Computed values

VCrIrPt (space group Pmmm, orthorhombic) by r2SCAN → partial DOS of V 3d states at E_F per eV and V atom 1.08, partial DOS of Cr 3d states at E_F per eV and Cr atom 0.82, partial DOS of Ir 5d states at E_F per eV and Ir atom 0.51, partial DOS of Pt 5d states at E_F per eV and Pt atom 0.22
TiMo2Ga (space group Ama2) by r2SCAN → partial DOS of Ti 3d states at E_F per eV and Ti atom 1.28, partial DOS of Mo 4d states at E_F per eV and Mo atom 1.02, partial DOS of Ga 4s states at E_F per eV and Ga atom 0.027, partial DOS of Ga 4p states at E_F per eV and Ga atom 0.29
HfCoNiSn (space group F-43m, cubic) by r2SCAN → partial DOS of Hf 5d states at E_F per eV and Hf atom 0.36, partial DOS of Co 3d states at E_F per eV and Co atom 0.50, partial DOS of Ni 3d states at E_F per eV and Ni atom 0.49, partial DOS of Sn 5s states at E_F per eV and Sn atom 0.013, partial DOS of Sn 5p states at E_F per eV and Sn atom 0.12
Sr3Mg2Ag4 (space group C2/m, monoclinic) by r2SCAN → partial DOS of Sr 4d states at E_F per eV and Sr atom 0.72, partial DOS of Ag 4d states at E_F per eV and Ag atom 0.029
Y3AgZn (space group Cmcm, orthorhombic) by r2SCAN → partial DOS of Y 4d states at E_F per eV and Y atom 0.89, partial DOS of Ag 4d states at E_F per eV and Ag atom 0.075, partial DOS of Zn 3d states at E_F per eV and Zn atom 0.010
Ca2MgPt3Zn4 (space group P-4m2, tetragonal) by r2SCAN → partial DOS of Ca 3d states at E_F per eV and Ca atom 0.32, partial DOS of Pt 5d states at E_F per eV and Pt atom 0.17, partial DOS of Zn 3d states at E_F per eV and Zn atom 0.007
V3MoRh6 (space group P21/m, monoclinic) by r2SCAN → partial DOS of V 3d states at E_F per eV and V atom 1.07, partial DOS of Mo 4d states at E_F per eV and Mo atom 0.82, partial DOS of Rh 4d states at E_F per eV and Rh atom 0.50
RhPt3 (space group Pm-3m, cubic) by r2SCAN → partial DOS of Rh 4d states at E_F per eV and Rh atom 1.84, partial DOS of Pt 5d states at E_F per eV and Pt atom 1.17
Ba2RhPt3As4 (space group P-4m2, tetragonal) by r2SCAN → partial DOS of Ba 5d states at E_F per eV and Ba atom 0.42, partial DOS of Rh 4d states at E_F per eV and Rh atom 1.12, partial DOS of Pt 5d states at E_F per eV and Pt atom 0.40, partial DOS of As 4s states at E_F per eV and As atom 0.061, partial DOS of As 4p states at E_F per eV and As atom 0.45
La6CoCu2 (space group P21/c, monoclinic) by r2SCAN → partial DOS of La 5d states at E_F per eV and La atom 1.01, partial DOS of La 4f states at E_F per eV and La atom 0.10, partial DOS of Co 3d states at E_F per eV and Co atom 0.41, partial DOS of Cu 3d states at E_F per eV and Cu atom 0.067
Zr2FeP (space group Amm2, orthorhombic) by r2SCAN → partial DOS of Zr 4d states at E_F per eV and Zr atom 0.67, partial DOS of Fe 3d states at E_F per eV and Fe atom 0.73, partial DOS of P 3p states at E_F per eV and P atom 0.071
La2Ir4Ga3Sn (space group P-4m2, tetragonal) by r2SCAN → partial DOS of La 5d states at E_F per eV and La atom 0.57, partial DOS of La 4f states at E_F per eV and La atom 0.093, partial DOS of Ir 5d states at E_F per eV and Ir atom 0.40, partial DOS of Ga 4s states at E_F per eV and Ga atom 0.056, partial DOS of Ga 4p states at E_F per eV and Ga atom 0.32, partial DOS of Sn 5s states at E_F per eV and Sn atom 0.046
Sc2ZrAl (space group I-4m2, tetragonal) by r2SCAN → partial DOS of Sc 3d states at E_F per eV and Sc atom 0.61, partial DOS of Zr 4d states at E_F per eV and Zr atom 0.64, partial DOS of Al 3p states at E_F per eV and Al atom 0.18
BaPdAuAl2 (space group P4/nmm, tetragonal) by r2SCAN → partial DOS of Ba 5d states at E_F per eV and Ba atom 0.51, partial DOS of Pd 4d states at E_F per eV and Pd atom 0.18, partial DOS of Au 5d states at E_F per eV and Au atom 0.081, partial DOS of Al 3p states at E_F per eV and Al atom 0.54
anyuiite (AuPb2) by r2SCAN → partial DOS of Au 5d states at E_F per eV and Au atom 0.073, partial DOS of Pb 6s states at E_F per eV and Pb atom 0.040, partial DOS of Pb 6p states at E_F per eV and Pb atom 0.39
LaMgPt2Ga (space group I-4m2) by r2SCAN → partial DOS of La 5d states at E_F per eV and La atom 0.76, partial DOS of La 4f states at E_F per eV and La atom 0.11, partial DOS of Pt 5d states at E_F per eV and Pt atom 0.22, partial DOS of Ga 4s states at E_F per eV and Ga atom 0.095, partial DOS of Ga 4p states at E_F per eV and Ga atom 0.60